{"compound": "SrSn3Se4", "space_group": "Pm", "method": "r2SCAN+rVV10", "dE_g/dP [meV/GPa]": -56.8, "calculated bandgap volume deformation potential αV [eV]": 1.78, "calculated direct-gap volume deformation potential aV [eV]": 1.50, "bulk modulus −V(∂P/∂V) [GPa]": 31.3}
{"compound": "spinel CdCr2S4", "space_group": "Fd-3m", "method": "r2SCAN", "dE_g/dP [meV/GPa]": -30.3, "calculated bandgap volume deformation potential αV [eV]": 2.71, "calculated direct-gap volume deformation potential aV [eV]": 2.61, "d(log moment)/d(log volume)": 0.38, "bulk modulus −V(∂P/∂V) [GPa]": 89.4}
{"compound": "Ge3Te2Se", "space_group": "P-3m1", "method": "r2SCAN+rVV10", "dE_g/dP [meV/GPa]": -76.3, "calculated bandgap volume deformation potential αV [eV]": 4.49, "calculated direct-gap volume deformation potential aV [eV]": 4.49, "bulk modulus −V(∂P/∂V) [GPa]": 58.8}
{"compound": "BaAu2F8", "space_group": "I422", "method": "r2SCAN", "dE_g/dP [meV/GPa]": -22.4, "calculated bandgap volume deformation potential αV [eV]": 0.58, "calculated direct-gap volume deformation potential aV [eV]": 0.38, "bulk modulus −V(∂P/∂V) [GPa]": 25.7}